Computed values

* 3C-SiC, In substitutional on C (In_C), defect charge +2, spin moment 3 μB, concentration 1·10²⁰ cm⁻³, neglecting scattering by free electrons and holes: PBEsol (partly with r²SCAN force constants) + T-matrix and Boltzmann transport (remark: the same calculation in r2SCAN missed its lab check on dopants that give free carriers; the defect's scattering is probably a little low; leaves out scattering by the defect's spin or reorientation; may not be converged in the phonon mesh; from a small supercell, whose images affect the defect strongly) κph at T = 200 K 207 W/m-K, κph at T = 400 K 141 W/m-K, κph at T = 600 K 107 W/m-K
* amorphous SiO2 with 4.1 OH per 100 Å² of surface, reaction O-H* + MoF6 → O-MoF5* + HF at a full inhibitor layer of butylphosphonic acid (bound by BuPO3H2 + OH* → PC4H10O3* + H2O; 3.4 per nm²), less one molecule per cell,, A = 1.45 nm² per cell: optB88-vdW//r²SCAN+rVV10 (remark: not checked against measurements; one patch of a glass that a learned potential made; the separated products may be too high; the slab has a lower form) reaction energy from the separated reactants to the separated products -0.13 eV
* free pair of neutral technetium and rhodium atoms, lowest-energy electronic solution found, vs. two non-interacting atoms: scalar-relativistic Hartree-Fock (remark: not checked against measurements) V(r = 0.7 Å) 937.3 eV, V(r = 0.8 Å) 544.2 eV, V(r = 0.9 Å) 318.1 eV, V(r = 1 Å) 190.1 eV, V(r = 1.1 Å) 116.0 eV, V(r = 1.2 Å) 71.35 eV
* clean Ru(0001), Si atom (in Cl2Si; bonded to 2 Cl, and to 3 Ru of the surface) of reacted SiH2Cl2 (split into Cl2Si (on Ru) and 2 × H (on Ru)), surface coverage 0.99 nm⁻²: r²SCAN ΔSCF on r²SCAN+rVV10 geometries (remark: not checked against measurements; other products may be lower) Si 2p3/2 core-level shift relative to Si bonded to 2 H and 2 Cl in gas-phase SiH2Cl2 after adding the work function of the adsorbate-free surface -3.60 eV, initial-state contribution to the Si 2p3/2 core-level shift relative to Si bonded to 2 H and 2 Cl in gas-phase SiH2Cl2, after adding the work function of the adsorbate-free surface -0.01 eV, final-state (screening) part of the Si 2p3/2 shift (relative to Si bonded to 2 H and 2 Cl in gaseous SiH2Cl2, after adding the adsorbate-free surface's work function) -3.59 eV
* amorphous In-Ga-Zn-O (In:Ga:Zn = 1:3:6), Zn atom (neighbours O at 1.92, 2.00 and 2.07 Å; nearest metal Ga at 2.89 Å; 1.8 Å from the defect) with the most spin in its sphere at an O vacancy (charge +1; the missing O was bonded to 1 In, 1 Ga and 2 Zn; nearest metals Zn at 1.8 Å, Zn at 1.9 Å, Ga at 2.3 Å, In at 2.5 Å and Zn at 2.8 Å): r²SCAN (remark: not checked against measurements; a learned potential made the glass; the isotropic part lacks core polarization; this form is never the stable one in HSE06) isotropic part of the ⁶⁷Zn hyperfine interaction 288 MHz, principal ⁶⁷Zn HFCC (smallest in magnitude) 278 MHz, ⁶⁷Zn hyperfine principal value (intermediate in magnitude) 280 MHz, ⁶⁷Zn hyperfine tensor eigenvalue of greatest magnitude 305 MHz
* low-k organosilicate glass (SiCOH) with a 1:1 CH3:Si ratio (Si22C22O33H66 supercell), reaction Si-CH3 + H2O → Si-OH + CH4 of one molecule with one Si-CH3 bond, at the transition state for a single 1.85 Å bond selected for its low TS energy, attacked Si coordinated by 2 O and 2 C, leaving C by 3 H and 1 Si at 111°, 111° and 113° to that bond: r²SCAN+rVV10 (remark: the glass is a bond-switching model) Bader charge on Si at the site of attack 3.08 e, AIM charge on the departing carbon atom -0.61 e, partial charge (Bader) on the molecule's O -1.35 e, Bader charge q(H) of the transferred atom 0.41 e
* Si(111) with top-site H termination (one H per top Si atom) and 7.8 Cl per nm² substituted for H, surface area of 1.15 nm² per cell: r²SCAN+rVV10 (remark: this method missed its lab check on level shifts) energy of the slab's highest occupied electronic state, with the vacuum level at zero -5.92 eV, CBM of the slab vs. vacuum -4.73 eV
* unsupported 6-cation-layer Hf0.5Zr0.5O2 (110) slab cleaved from the monoclinic P21/c phase, Hf and Zr ordered on alternating planes, unpassivated: one-shot HSE06 on r²SCAN+rVV10 orbitals and geometries (remark: not checked against measurements; the k-mesh can miss a band edge) mean electron affinity χ of the two faces, referenced to the bulk conduction band minimum 1.35 eV
* Ge (Fd-3m, cubic), primary knock-on germanium atom, single 11.9 eV recoil event, 4 Ge nearest neighbours, 144-atom supercell at 0 K, initial velocity ~3° from [111] and 3° from the vector to one of those neighbours, aimed to miss the Ge atom 2.5 Å ahead by 0.1 Å: r²SCAN molecular dynamics recoil atom kinetic energy after 7.06 fs 10.59 eV, recoil atom kinetic energy after 9.18 fs 9.50 eV, recoil atom kinetic energy after 13.87 fs 5.85 eV, recoil atom kinetic energy after 20.29 fs 1.10 eV, recoil atom kinetic energy after 26.59 fs 0.05 eV, recoil atom kinetic energy after 41.08 fs 0.57 eV
* gaseous HfOBr2, name: dibromooxohafnium: ωB97X-D3(BJ) ZPE 0.110 eV
* amorphous In-Ga-Zn-O (In:Ga:Zn = 3:1:2), In atom (neighbours O at 2.08, 2.10, 2.13, 2.21, 2.35 and 2.56 Å; nearest metal Zn at 3.08 Å; 3.9 Å from the defect) at interstitial H (charge 0; as H on metal; nearest metals Zn at 1.7 Å, Zn at 1.9 Å, Zn at 2.7 Å, In at 3.0 Å and Zn at 3.1 Å): LAK on r²SCAN geometries (remark: a learned potential made the glass; the structure isn't a minimum in HSE06; this form is never the stable one in HSE06) atomic s spin population ρs in the PAW sphere 0.002 electrons, np↑ − np↓ within the atomic PAW sphere 0.004 electrons, d component of the site-projected spin magnetisation (PAW sphere) 0.002 electrons
* the reaction CNH2* → NH2* + C* on Ni/Si-terminated NiSi(010) (axes b < a < c): harmonic transition-state theory on r²SCAN+rVV10//rev-vdW-DF2 (remark: the same calculation in rev-vdW-DF2 missed its lab check on barriers) 200 °C forward rate constant, log10(k/s⁻¹) 4.2, 300 °C forward rate constant, log10(k/s⁻¹) 5.8, 400 °C forward rate constant, log10(k/s⁻¹) 7.0, log10 of the reverse rate constant in s⁻¹ at 300 °C, per site at unit coverages 1.5
* bare Co(0001), surface Co atom (bonded to 9 Co, and to Cl of the adsorbate; 0.1 Å above the adsorbate-free surface's top heavy atom) beside intact adsorbed SiMe3Cl, coverage 1.19 per nm²: RPBE ΔSCF on r²SCAN+rVV10 geometries (remark: its lab check passed, but had no case like this; its calibration, in a metal, may not carry over; at best metastable, as a reacted form is lower; about the mean of a spin-split line) BE(Co 2p3/2) relative to the Fermi edge with single-line experimental calibration 778.10 eV
* amorphous Al2O3 with 7.2 OH per 100 Å² of surface, reaction [C6H5N]H* + AlMe3 → [C6H5N]AlMe2* + CH4 (AlMe3 = trimethylaluminium) at a full inhibitor layer of aniline (bound by aniline + OH* → C6H6N* + H2O; 4.5 per nm²), at a gas pressure of 10 Pa, in a 1.11 nm² simulation cell: transition-state theory on optB88-vdW//r²SCAN+rVV10 (remark: not checked against measurements; one patch of a glass that a learned potential made; the slab has a lower form; with estimated vibrations) log10 of the site-normalized net reaction rate in s⁻¹ at 150 °C, with competing channels neglected -23.1, log10 of the site-normalized net reaction rate in s⁻¹ at 250 °C, with competing channels neglected -19.4, log10 of the site-normalized net reaction rate in s⁻¹ at 350 °C, with competing channels neglected -16.8
* Si28B24N54C8H10 model of amorphous SiBCN with 8 at.% hydrogen, one NH3 molecule, in the limiting constriction of one cell, whose centre lies 1.35 Å from the nearest atom of the undistorted network, shortest contact 1.63 Å for N···H: transition-state theory on r²SCAN+rVV10 (remark: not checked against measurements; the glass is a bond-switching model; for the intact gas, which may also react with the glass; the gas only turns or shifts at the saddle; the barrier is only a lower bound for its path; a lower path may be missing; uncertain by an order of magnitude or more; a real film may be far more permeable) log₁₀ gas permeability in mol·m/(m²·s·Pa), that cell, dilute limit, 200 °C -22.4, log₁₀ gas permeability in mol·m/(m²·s·Pa), that cell, dilute limit, 400 °C -20.4
* amorphous In2O3 (a-In2O3), In atom (bonded to 5 O; 2.78 Å from the defect) at interstitial H (charge +1; as a hydroxyl; nearest metals In at 2.5 Å, In at 2.6 Å, In at 2.7 Å, In at 2.8 Å and In at 3.0 Å): r²SCAN (remark: such values missed their lab check, which had only other elements; a learned potential made the glass; the sign means little, as η is near 1) ¹¹⁵In NMR quadrupolar coupling parameter C_Q 194 MHz, EFG tensor asymmetry 0.99
* 5-layer stack of BN in Ab Bc Cb Ac Ca stacking, stacking written from the bottom layer up, anion sites capitalized: r²SCAN+rVV10 (remark: not checked against measurements) electrostatic potential offset of layer 2 relative to layer 1 (averaged over each layer's atoms, layers labelled from the bottom) 142.2 mV, number of electrons transferred per unit area from layer 1 to layer 2 above it -3.29 ×10¹² cm⁻², electrostatic potential offset of layer 3 relative to layer 2 (averaged over each layer's atoms, layers labelled from the bottom) 1.8 mV, number of electrons transferred per unit area from layer 2 to layer 3 above it -0.01 ×10¹² cm⁻², electrostatic potential offset of layer 4 relative to layer 3 (averaged over each layer's atoms, layers labelled from the bottom) -122.3 mV, number of electrons transferred per unit area from layer 3 to layer 4 above it 3.25 ×10¹² cm⁻²
* BF3 adsorbed on the hydroxylated monoclinic ZrO2 (-111) surface (4.5 bridging OH/nm²), associative (non-dissociative) adsorption at 0.75 nm⁻²: RPBE-D3//r²SCAN+rVV10 (remark: not checked against measurements; a bond of the surface opens) ΔE_ads (negative means binding) -1.52 eV
* 4L MoSe2 (AbA/BcB/CbC/BcB), stacking written from the bottom layer up, anion sites capitalized: r²SCAN+rVV10 (remark: not checked against measurements) E_VBM(Γ) − E_vac (top side) -5.256 eV, contribution of layer 1 from the bottom to the valence band maximum 8 %, contribution of layer 2 from the bottom to the valence band maximum 40 %, contribution of layer 3 from the bottom to the valence band maximum 42 %, contribution of layer 4 from the bottom to the valence band maximum 10 %, CBM at 0.56 of Γ→K vs. vacuum (top surface) -4.136 eV
* Mo(110), with half a layer of O in threefold hollows (2×1), Cl atom (in Cl3MoO; bonded to Mo) of reacted MoOCl4 (split into Cl3MoO (on Mo and O) and Cl (on Mo)), coverage 0.89 per nm²: r²SCAN+rVV10 (remark: other products may be lower) internuclear distance of the chlorine-molybdenum bond 2.30 Å, z − z(top heavy atom of the adsorbate-free surface) 3.1 Å
* amorphous Si2N2O slab bearing NH2 (1.7 nm⁻²), OH (3.4 nm⁻²) and NH (3.4 nm⁻²), reaction O-H* + HfCp(NMe2)3 → O-Hf(C5H5)(NMe2)2* + HNMe2 (HfCp(NMe2)3 = (cyclopentadienyl)tris(dimethylamido)hafnium), A = 1.18 nm² per cell: HSE06-D3(BJ)//r²SCAN+rVV10 (remark: not checked against measurements; its edge-sharing tetrahedra may be unusually reactive; one patch of a glass that a learned potential made; the slab has a lower form) reaction energy with the products still adsorbed, referenced to the separated reactants -1.98 eV, reaction energy from the separated reactants to the separated products -1.71 eV, desorption energy E_des of the gas-phase product 0.28 eV
* amorphous In-Zn mixed oxide with a molar In-to-Zn ratio of 1:1, H atom (of a hydroxyl; nearest O at 0.977 and 2.25 Å; its O has Zn at 2.05 Å (which has 4 O), In at 2.11 Å (4 O)) at an O vacancy holding two H (charge +2; as one H on metal and a hydroxyl; the missing O was bonded to 4 In; nearest metals In at 1.9 Å, In at 2.2 Å, In at 2.3 Å, In at 2.3 Å and Zn at 3.5 Å): HSE06 on r²SCAN geometries (remark: such values missed their lab check, which had only other elements; a learned potential made the glass) C_Q(²H) 0.265 MHz, EFG tensor asymmetry 0.04
* Mn substituting for Al at the Σ3 (111)[1-10] symmetric tilt grain boundary in RhAl with the CsCl structure, areal solute density 1/0.61 nm⁻²: RPBE (remark: not checked against measurements) energy change on moving the solute from a substitutional site in bulk RhAl to the most stable segregation site 0.02 eV
* gaseous RhI(CO)3, name: tricarbonyliodorhodium: ωB97M-V//ωB97X-D3(BJ) (remark: not checked against measurements; probably a little low, as the bonds to iodine come out too short) electron affinity at the fixed neutral geometry 1.13 eV, negative-ion vertical detachment energy 2.53 eV
* an O vacancy in amorphous Ga-Zn oxide (Ga:Zn = 1:1), 162-atom sample no. 4: r²SCAN (remark: a learned potential made the glass; not checked against measurements) mean relative energy of all O-site configurations, each locally relaxed only, vs. the lowest-energy structure found, charge +2 2.06 eV, energy standard deviation over every O site, q = +2, local relaxation only 0.83 eV
* gaseous W(O)H⁻, triplet, anion of: hydridooxotungsten: ωB97M-V//ωB97X-D3(BJ) relative electronic energy of the quintet state (triplet = 0) 0.34 eV
* gas-phase reaction Al(C2H5)I2 → AlHI2 + C2H4: transition-state theory on CCSD(T)//PBE0-D3(BJ) with Lindemann falloff (remark: the same calculation in ωB97M-V missed its lab check on main-group rates) log10(k_uni/s⁻¹) at 300 °C, 100 Pa N2 buffer gas -1.3
* clean m-HfO2(-111), etch step Br2(g) → Br (on 1 Hf and 1 O) + Br (on 2 Hf) (Br2 breaking its Br-Br bond), surface area of 1.31 nm² per cell: r²SCAN+rVV10 (remark: not checked against measurements) adsorption energy of the unreacted molecule (negative = exothermic) -0.90 eV, reaction energy referenced to the separated reactants -1.17 eV
* gas-phase reaction PdCl2 → PdCl + Cl: a collision-limit estimate on ωB97M(2)//PBE0-D3(BJ) (remark: not checked against measurements; spin-orbit coupling is treated only roughly) log₁₀ of the upper-bound high-pressure-limit rate coefficient in s⁻¹ at 200 °C -6.4, log₁₀ of the upper-bound high-pressure-limit rate coefficient in s⁻¹ at 300 °C -2.4, log₁₀ of the upper-bound high-pressure-limit rate coefficient in s⁻¹ at 400 °C 0.4
* gaseous Hdmamp⁺, doublet, cation of: 1-dimethylamino-2-methyl-2-propanol: ωB97X-D3(BJ) O–H bond length 0.966 Å
* clean Ir(111), O atom (in O3Ru; bonded to Ru) of reacted RuO4 (split into O3Ru (on Ir) and O (on Ir)), surface coverage 0.98 nm⁻²: PBEsol ΔSCF on r²SCAN+rVV10 geometries (remark: not checked against measurements; other products may be lower) O 1s binding energy plus the adsorbate-free surface's work function minus the 1s binding energy of O bonded to Ru in gaseous RuO4 -4.21 eV
* O-atom loss on electron ionization of gaseous OsO2F (products: OsOF⁺ + O + 2 e⁻): CCSD(T)//ωB97X-D3(BJ) (remark: not checked against measurements; some of this molecule's thresholds have a large triples correction; a ground state's spin is unsure) thermochemical onset at 0 K 15.63 eV